First-principles data

Q: What does HSE06 give for substitutional Co on the Li site in LiNbO3-type lithium metatantalate?
A: The distance from the Co atom to its nearest neighbour, O (charge +6) is 1.78 Å, the displacement of the Co atom from the lattice site (charge +6) is 0.36 Å, the distance from the Co atom to its nearest neighbour, O (charge +4) is 1.83 Å, the displacement of the Co atom from the lattice site (charge +4) is 0.35 Å, the distance from the Co atom to its nearest neighbour, O (charge +3) is 1.87 Å and the displacement of the Co atom from the lattice site (charge +3) is 0.33 Å.